1. ZrV2Te6 (space group C2/m, #12): HSE06+D3(BJ) (remark: doubtful: it includes the strain energy of another functional's geometry) ΔH_f -0.66 eV per atom
2. Pb5Sn2Se7 (space group C2/m), (010) surface, 13.4 Å film: HISS calculated energy band gap 1.18 eV
3. K2NaGa3Te6 (space group C2/m, #12): DFT-HSE06 (remark: doubtful: it includes the strain energy of another functional's geometry) energy of mixing ΔE_mix (reference states: NaGaTe2 and KGaTe2, both in space group R-3m) 5.647 meV atom⁻¹
4. BiSb5S2Te7 (space group P1, #1), substitutional Ge impurity at the Sb site (site 2 of 5), 1 in 10: SevenNet-0+D3(BJ) (machine-learned potential) ΔE_sub 0.10 eV
5. MoAl5 (space group R-3c), Hg substituting for Al (next to 9 Al and 3 Mo), 1 in 40: MACE-MPA-0 (machine-learned potential) ΔE_sub 1.23 eV
6. Ni3AgIn2 (space group P-6m2): DFT-r2SCAN unit-cell edge length a 5.141 Å, unit cell dimension c 4.347 Å
7. cubic KTaO3, neutral O self-interstitial, 40-atom cell, from the pure elements: MACE-MPA-0 (machine-learned potential) defect formation enthalpy ΔH_f 1.95 eV
8. LaMnO3 (space group Pnma, #62), neutral Mn on the La site, 40-atom cell: WC total magnetic moment per cell 36 μB, largest atomic spin magnetic moment 4.569 μB
9. Zn2Al3 (space group P-3m1), neutral B interstitial, 35-atom cell: r2SCAN+rVV10 density of electronic states g(E) within roughly 0.4 eV on either side of the Fermi level 0.304 states/eV per atom
10. (11-20)-oriented CdInPSe surface (space group R3m, #160), 4.2 Å film: r2SCAN+D4 EA 3.57 eV
11. ZrTaAlC (space group Imm2, #44): SevenNet-0 (machine-learned potential) ΔH_f -0.63 eV per atom
12. Zr4MoGa3 (space group I4/mcm, #140): DFT-PBEsol C33 219.5 GPa, C44 33.33 GPa, highest Γ-point phonon frequency of the simulation cell 243.8 cm-1, VRH Poisson's ratio 0.328, speed of sound (longitudinal, polycrystalline) 5.195 km/s, polycrystalline transverse sound velocity 2.628 km/s
13. TiTaNbRh (space group F-43m), (110) surface, 6.7 Å film: DFT-r2SCAN (remark: doubtful) density of electronic states g(E) within roughly 0.2 eV on either side of the Fermi level 1.136 states/eV per atom
14. Y8Ge3TeSe4 (space group R-3m, #166): DFT-r2SCAN unit-cell edge length a 8.329 Å, unit cell dimension c 20.35 Å
15. InAl3P3As (space group Cm, #8), neutral As monovacancy, 48-atom cell, from the pure elements: DFT-PBEsol defect formation enthalpy ΔH_f 4.09 eV
16. Hg2Zn3Se5 (space group Imm2, #44): DFT-PBEsol (remark: without LO-TO splitting) maximum zone-center phonon frequency (no LO-TO splitting) 221 cm-1